r²SCAN+rVV10 with HSE06 band edges predicts that the Mg2NF (101)/LaTaO4 (001) heterointerface has a barrier height for holes going from Mg2NF to LaTaO4 of 2.55 eV and a barrier height for electrons going from LaTaO4 to Mg2NF of 1.22 eV.

r²SCAN+rVV10 with HSE06 band edges gives the KF (100)/cubic CuI (100) heterointerface a barrier height for holes going from KF to CuI of -3.34 eV and a barrier height for electrons going from CuI to KF of 2.50 eV.

r²SCAN+rVV10 with HSE06 band edges gives the Ca2SiO4 (100)/Ca2GeO4 (100) heterointerface a barrier height for holes going from Ca2SiO4 to Ca2GeO4 of 0.152 eV and a barrier height for electrons going from Ca2GeO4 to Ca2SiO4 of 0.630 eV.

r²SCAN+rVV10 with HSE06 band edges gives the SnF3 (111)/4H SiC (0001)A heterointerface a barrier height for holes going from SnF3 to SiC of 0.563 eV and a barrier height for electrons going from SiC to SnF3 of 1.39 eV.

r²SCAN+rVV10 with HSE06 band edges gives the LiF (100)/ScF3 (110) heterointerface, lattice match 2 a barrier height for holes going from LiF to ScF3 of -0.313 eV and a barrier height for electrons going from ScF3 to LiF of 2.74 eV.

r²SCAN+rVV10 with HSE06 band edges gives P42/mnm ZnF2(100) on P21 Te2O5(100), fit 2 a barrier height for holes going from ZnF2 to Te2O5 of -1.25 eV and a barrier height for electrons going from Te2O5 to ZnF2 of 1.57 eV.

r²SCAN+rVV10 with HSE06 band edges predicts that P-3m1 La2O3(0001) on P-3m1 Ge2As2Te5(0001) has a barrier height for holes going from La2O3 to Ge2As2Te5 of -1.27 eV and a barrier height for electrons going from Ge2As2Te5 to La2O3 of 3.55 eV.

r²SCAN+rVV10 with HSE06 band edges predicts that Fm-3m BaF2(111) on P-3m1 Ge2Sb2Te5(0001), fit 2 has a barrier height for holes going from BaF2 to Ge2Sb2Te5 of -4.69 eV and a barrier height for electrons going from Ge2Sb2Te5 to BaF2 of 3.82 eV.

r²SCAN+rVV10 with HSE06 band edges predicts that the Na2Se (111)/cubic CdS (111)B heterointerface, lattice match 3 has a barrier height for holes going from Na2Se to CdS of 0.0920 eV and a barrier height for electrons going from CdS to Na2Se of 0.929 eV.

r²SCAN+rVV10 with HSE06 band edges predicts that the MgGeN2 (010)/Bi2MoO6 (100) heterointerface has a barrier height for holes going from MgGeN2 to Bi2MoO6 of 0.272 eV and a barrier height for electrons going from Bi2MoO6 to MgGeN2 of 1.39 eV.

r²SCAN+rVV10 with HSE06 band edges predicts that the NaF (100)/CaTa4O11 (10-12) heterointerface has a barrier height for holes going from NaF to CaTa4O11 of -2.11 eV and a barrier height for electrons going from CaTa4O11 to NaF of 1.78 eV.

r²SCAN+rVV10 with HSE06 band edges gives Fm-3m Li2Se(110) on I4mm Pb2ZrTiO6(100) [perovskite (110)], fit 2 a barrier height for holes going from Li2Se to Pb2ZrTiO6 of 1.30 eV.

r²SCAN+rVV10 with HSE06 band edges predicts that Fm-3m NaF(100) on P21/m Zn3Mo2O9(10-2) has a barrier height for holes going from NaF to Zn3Mo2O9 of -1.20 eV and a barrier height for electrons going from Zn3Mo2O9 to NaF of 3.24 eV.

r²SCAN+rVV10 with HSE06 band edges gives the LiF (100)/Ba2SnO4 (001) heterointerface, lattice match 2 a barrier height for holes going from LiF to Ba2SnO4 of -3.75 eV and a barrier height for electrons going from Ba2SnO4 to LiF of 3.68 eV.

r²SCAN+rVV10 with HSE06 band edges predicts that the Ba3As2O8 (0001)/ZnGa2O4 (111) heterointerface has a barrier height for holes going from Ba3As2O8 to ZnGa2O4 of -1.40 eV and a barrier height for electrons going from ZnGa2O4 to Ba3As2O8 of 0.452 eV.

r²SCAN+rVV10 with HSE06 band edges predicts that Fm-3m LiCl(100) on Aea2 Si2CN4(100) has a barrier height for holes going from LiCl to Si2CN4 of -1.32 eV and a barrier height for electrons going from Si2CN4 to LiCl of 0.808 eV.

r²SCAN+rVV10 with HSE06 band edges predicts that the CsCl (110)/SrSnO3 (001) heterointerface has a barrier height for holes going from CsCl to SrSnO3 of -0.789 eV and a barrier height for electrons going from SrSnO3 to CsCl of 2.23 eV.

r²SCAN+rVV10 with HSE06 band edges gives the ZnSe (110)/rhombohedral BaTiO3 (11-20) heterointerface, lattice match 2 a barrier height for holes going from ZnSe to BaTiO3 of 1.86 eV and a barrier height for electrons going from BaTiO3 to ZnSe of 0.539 eV.

r²SCAN+rVV10 with HSE06 band edges predicts that the GaP (100)/t-HfO2 (001) heterointerface has a barrier height for holes going from GaP to HfO2 of 4.07 eV and a barrier height for electrons going from HfO2 to GaP of -0.0173 eV.

r²SCAN+rVV10 with HSE06 band edges gives Fm-3m CaSe(100) on P213 ZrOS(100) a barrier height for holes going from CaSe to ZrOS of 0.882 eV and a barrier height for electrons going from ZrOS to CaSe of 0.247 eV.

r²SCAN+rVV10 with HSE06 band edges gives the NaBiO3 (0001)/WSe2 (0001) heterointerface a barrier height for holes going from NaBiO3 to WSe2 of -2.44 eV and a barrier height for electrons going from WSe2 to NaBiO3 of -1.22 eV.

r²SCAN+rVV10 with HSE06 band edges predicts that the LiCl (100)/Cu3VSe4 (100) heterointerface has a barrier height for holes going from LiCl to Cu3VSe4 of -2.94 eV and a barrier height for electrons going from Cu3VSe4 to LiCl of 3.25 eV.

r²SCAN+rVV10 with HSE06 band edges predicts that Fm-3m BaTe(100) on I4/mmm Sr4P2O(001) has a barrier height for holes going from BaTe to Sr4P2O of 0.155 eV and a barrier height for electrons going from Sr4P2O to BaTe of 0.293 eV.

r²SCAN+rVV10 with HSE06 band edges gives the hexagonal GaN (10-10)/LiO (0001) heterointerface a barrier height for holes going from GaN to LiO of 0.554 eV and a barrier height for electrons going from LiO to GaN of -0.608 eV.

r²SCAN+rVV10 with HSE06 band edges predicts that R-3m BaGeF6(11-20) on Fm-3m Cs2SnCl6(111) has a barrier height for holes going from BaGeF6 to Cs2SnCl6 of -2.35 eV and a barrier height for electrons going from Cs2SnCl6 to BaGeF6 of 2.28 eV.

r²SCAN+rVV10 with HSE06 band edges gives the tetragonal BaTiO3 (100)/cubic CdS (110) heterointerface a barrier height for holes going from BaTiO3 to CdS of -1.43 eV and a barrier height for electrons going from CdS to BaTiO3 of -0.259 eV.

r²SCAN+rVV10 with HSE06 band edges predicts that the GaGeTe (0001)/Ge2As2Te5 (0001) heterointerface has a barrier height for holes going from GaGeTe to Ge2As2Te5 of 0.0232 eV and a barrier height for electrons going from Ge2As2Te5 to GaGeTe of 0.375 eV.

r²SCAN+rVV10 with HSE06 band edges predicts that the CaTiO3 (010)/V2MoO8 (010) heterointerface has a barrier height for holes going from CaTiO3 to V2MoO8 of -0.671 eV and a barrier height for electrons going from V2MoO8 to CaTiO3 of 1.31 eV.

r²SCAN+rVV10 with HSE06 band edges predicts that the Ca4Al6O13 (100)/Si (100) heterointerface has a barrier height for holes going from Ca4Al6O13 to Si of -3.86 eV and a barrier height for electrons going from Si to Ca4Al6O13 of 0.617 eV.